DFT results

compound	symmetry	case	theory	true tensile stress (at 15% tensile strain) [GPa]	true tensile stress (at 17.5% tensile strain) [GPa]
IrAl3	P63/mmc	Na3As-type phase, stretched in the [0001] direction under uniaxial stress conditions	PBEsol	25.0	24.1